Computed values

Formula; Symmetry; System; Method; Remark; Result; experiment
Mg₂Pd (100); I4/mcm; 6.3 Å thick film; mBEEF; -; average DOS within approximately ±0.2 eV of the Fermi level 0.424 states/eV per atom; -
InAl6P4As3; R3m; neutral In-on-Al antisite (site 3 of 6), 42-atom cell, from the pure elements; PET-OMAD-S (machine-learned potential); -; E_f 0.60 eV; -
MgZr2N3; Pnma; (001) surface, 14.3 Å film; r²SCAN; -; surface energy 2.56 J m⁻²; -
Ta₅Ru₆Pt (001); Immm; 6.3 Å thick film; r2SCAN+SOC; doubtful: it includes the strain energy of another functional's geometry; surface energy 2.96 J m⁻²; -
Heusler Rh2CuSn; Fm-3m; (110) surface, 8.7 Å film; r²SCAN; -; workfunction 4.71 eV; -
Sr₃Ir₄Sn₄; I-42m; neutral Sn on the Sr site, periodic cell with 33 atoms; MS-PBEl; -; average DOS within approximately ±0.4 eV of the Fermi level 0.482 states/eV per atom; -
Ra2AsI; R-3m; neutral I interstitial, 28-atom cell; r²SCAN; doubtful: differences from other cells or methods may come from unequal k-meshes, smearings or other settings; maximum site-projected spin moment 0.610 μB; -
NaAg₂TlSe₂ (11-20); P-3m1; 4.5 Å thick film; MS1; doubtful: it includes the strain energy of another functional's geometry; surface energy 0.30 J m⁻²; -
IrPt₄Ni₇; P-3m1; -; HSE; -; "average DOS within approximately ±0.4 eV of the Fermi level 0.343 states/eV per atom; spin polarization near E_F -9.15 %; maximum site-projected spin moment 1.219 μB"; -
Y₃Zn₂Al₇; C2/m; Y-site Lu (16-fold site), 1/9 substitution; r²SCAN; -; average DOS within approximately ±0.4 eV of the Fermi level 0.331 states/eV per atom; -
TaPt₂S₂Se₄; Cm; isolated sheet, thickness of 2 layers; r2SCAN+rVV10; -; average DOS within approximately ±0.2 eV of the Fermi level 0.430 states/eV per atom; -
W3MoS2Te6; Pmm2; Nb substituting for W (site 3 of 3), 1 in 6; PET-MAD-S 1.6 (machine-learned potential); doubtful: it includes the strain energy of another functional's geometry; substitutional energy -1.41 eV; -
Pt₃Sn (0001); P6₃/mmc; 9.2 Å thick film; HSE; doubtful: it includes the strain energy of another functional's geometry; surface energy 1.25 J m⁻²; -
SnPtS₂Se₂; Cm; isolated sheet, thickness of 4 layers; rVV10; doubtful: the gap is so narrow that the bands may be crossed or inverted; calculated band gap 0.04 eV; -
TaMo₅; P-3m1; -; PET-MAD-S 1.6 (machine-learned potential); -; "second-order elastic constant C44 96.38 GPa; ν_H 0.276; polycrystalline P-wave velocity 5.127 km/s; isotropic aggregate V_S 2.850 km/s; Θ_D (elastic) 374.6 K"; -
Co₃Al; I4/mmm; -; r²SCAN; -; cell volume per atom 11.3 A^3/atom; -
MoVTe₄; Cm; isolated sheet, 1L nanosheet; rVV10; doubtful; workfunction 4.92 eV; -
zinc telluride (110); -; 17.1 Å thick film; optB86b-vdW; doubtful: it includes the strain energy of another functional's geometry; surface energy 0.42 J m⁻²; surface energy 0.56 J/m² ((110) face, fracture energy, fracture experiments)
Fe₇Rh; Im-3m; neutral Rh vacancy, periodic cell with 32 atoms; GGA-PBEsol; -; "average DOS within approximately ±0.4 eV of the Fermi level 0.967 states/eV per atom; spin polarization near E_F 14.56 %; total spin magnetic moment of the cell 69.31 μB; maximum site-projected spin moment 2.571 μB"; -
MgSc₄PdCu₂; R-3m; -; PET-OMAD-S (machine-learned potential); -; enthalpy of formation -0.35 eV atom⁻¹; -
FeCo₂NiSe₆; R3; Co-site Zn (site 1 of 2), 1/6 substitution; GGA-PBEsol; -; substitutional energy 0.31 eV; -
low-temperature orthorhombic sodium cyanide (001); Pmmn; 9.7 Å thick film; DFT-LDA; -; electron affinity (EA) 2.98 eV; -
Ca₂ScAg₃; P4/mmm; -; HSE; -; "second-order elastic constant C33 72.39 GPa; second-order elastic constant C44 14.46 GPa; ν_H 0.335"; -
Zr4NiGe; I422; Sb substituting for Ge, 1 in 4; GGA-PBEsol; -; substitutional energy 0.45 eV; -